Formula & Symmetry & Case & Functional & Remark & Result \\
\hline
LiHgBiF6 & P3 & +1% uniaxial strain along [0001], other dimensions held & r2SCAN & without LO-TO splitting & top optical phonon 413 cm⁻¹ \\
triclinic CsGaGeSeS3 & P1 & - & PBEsol & - & lowest optical phonon at the zone centre (negative if imaginary) 40.64 cm⁻¹; mean electronic relative permittivity 5.872; long-wavelength refractive index (mean over directions) 2.423 \\
tetragonal tin(IV) selenide & I-42d & under uniaxial strain of -4.5% in the [110] direction, other dimensions fixed & HSE06 & - & mean distance to the nearest neighbour 2.535 Å; shortest distance from Se to its first shell of neighbours 2.535 Å; longest distance from Se to its first shell of neighbours 2.537 Å \\
orthorhombic SnGe2SiO8 & Cmmm & - & r2SCAN & without LO-TO splitting & top optical phonon 866 cm⁻¹ \\
cubic aluminum nitride & F-43m & +1.12% shear, axes [110] and [001] & r2SCAN & - & mean distance to the nearest neighbour 1.886 Å; shortest distance from N to its first shell of neighbours 1.886 Å; longest distance from N to its first shell of neighbours 1.896 Å \\
MgCd2HgS4 & I-42m & -0.5% biaxial strain in the (001) plane & r2SCAN & - & volume 24.7 Å³ per atom \\
trigonal CaInP & P3m1 & - & N12 & - & computed smallest direct gap 1.339 eV \\
hexagonal VMo3Ru4 & P-6m2 & - & HISS & - & computed band gap 0.00 eV \\
tetragonal Y2NBi & P4/nmm & -2% (110) biaxial strain & PET-OMAD-S (machine-learned potential) & - & volume 21.9 Å³ per atom \\
tetragonal HfGaSb & P4/nmm & - & r2SCAN & - & volume 21.2 Å³ per atom \\
trigonal Sn6S5Se & P-3m1 & in the Pb6S5Se lattice & PBEsol & - & lowest optical phonon at the zone centre (negative if imaginary) -76.25 cm⁻¹ \\
triclinic Rb3LuBrCl5 & P1 & - & PBEsol & - & bulk modulus 14 GPa \\
rhombohedral TiSn3S6Se2 & R-3m & - & LC-ωPBE+SOC & - & computed band gap 5.39 eV \\
orthorhombic Co9Al2Ga & Immm & - & SOGGA & - & energy of formation -0.19 eV per atom \\
monoclinic Sr2PdPtBi2 & Pc & - & HSE06 & - & energy of formation -0.87 eV per atom \\
monoclinic ZrTaGe2Si2 & C2/m & - & HSE06 & - & computed band gap 0.00 eV \\